Simulation summary

| Formula | Case | Theory | Remark | Thermodynamic transition level ε(+2/+1) relative to the valence band maximum of amorphous HfO₂ [eV] |
|---|---|---|---|---|
| oxygen vacancy near the a-HfO₂/a-Al₂O₃ interface | 4.1 Å into the amorphous HfO2 from interface 1, at a site bonded to 3 Hf | r2SCAN | one site in one model; not converged with the cell's size; a lower structure may be missing; the same calculation in HSE06 missed its lab check | 2.53 |